Simulation summary

W-Mo compound WMo2 (space group P-3m1), (0001) surface plane, thickness t = 5.4 Å
functional: LDA
remark: doubtful: it includes the strain energy of another functional's geometry
specific surface energy: 3.53 J m-2

CuPt-ordered GaAlAs2 (space group R3m), (11-20) surface, 16.0 Å film
functional: PET-OMat-S (machine-learned potential)
specific surface energy: 0.63 J m-2

wurtzite ZnSe, (11-20) surface plane, thickness t = 4.0 Å
functional: GGA-PBEsol
mean nearest-neighbor separation: 2.363 Å
geometric slab thickness excluding atomic radii: 2.354 Å
minimum atomic pair distance r_min: 2.363 Å

Ti-W compound TiW (space group Cmmm), (010) surface plane, thickness t = 9.0 Å
functional: r2SCAN+rVV10
average DOS within approximately ±0.2 eV of the Fermi level: 1.345 states/eV per atom

Ti3Co3Ge2Si (space group P3)
functional: r²SCAN
average DOS within approximately ±0.4 eV of the Fermi level: 0.672 states/eV per atom

Cd3Mg3Zn2S5Se3 (space group Cm)
functional: PET-MAD-S 1.6 (machine-learned potential)
VRH shear modulus G: 19.87 GPa
isotropic Young's modulus in the Voigt–Reuss–Hill (VRH) scheme: 53.42 GPa
maximum zone-centre vibrational frequency of the computational cell: 363.1 cm^-1
excess enthalpy over a mechanical mixture of Cm Cd3Zn5S5Se3 and Cm Cd3Mg5S5Se3: 7.820 meV/atom

potassium tantalum oxide KTaO3 (space group Pm-3m), point defect V_Ta (q = 0), supercell of 35 atoms
functional: BLYP
net spin magnetic moment per cell: 5 μ_B
max. atomic spin moment m_s: 0.506 μ_B

CdZnSeTe (space group R3m), (11-20) surface, 4.3 Å film
functional: GGA-PBEsol
ionization potential: 5.56 eV

TaWSi2C4 (space group P3m1), point defect B_C (next to 3 Si and 1 Ta), 1 out of 16
functional: r²SCAN
a: 3.191 Å
c: 10.94 Å
average distance from the dopant site to its 4 nearest neighbors: 2.027 Å
ΔV_atom/V_atom: 1.038 %

Na6S2O8FCl (space group Fm-3m), Sr substituting for Na, 1 in 12
functional: GGA-PBEsol
a: 10.23 Å
average distance from the dopant site to its 5 nearest neighbors: 2.477 Å
ΔV_atom/V_atom: 4.084 %

scandium aluminum indium nitride Sc2AlIn3N6 (space group C2/m), (010) surface plane, thickness t = 9.5 Å
functional: r²SCAN
electron affinity (EA): 3.21 eV

WSeTe (space group P63mc), sheet, 4 layers
functional: r2SCAN+D3(BJ)
remark: doubtful
ionization potential: 5.51 eV

Ga2AsBi (space group P3m1)
functional: PET-OMat-S (machine-learned potential)
remark: without LO-TO splitting
maximum zone-center phonon frequency (no LO-TO splitting): 221 cm^-1

Cs2TeSeO8 (space group I-4m2)
functional: GGA-PBEsol
average DOS within approximately ±0.4 eV of the Fermi level: 0.811 states/eV per atom

zinc indium sulfide Zn2In2S5 (space group P63mc), atomically thin sheet, 1-layer slab
functional: r2SCAN+D3(BJ)
remark: doubtful
E_vac − E_F: 3.70 eV

Mn (space group Fm-3m), (001) surface plane, thickness t = 3.5 Å
functional: PET-OMat-S (machine-learned potential)
specific surface energy: 2.36 J m-2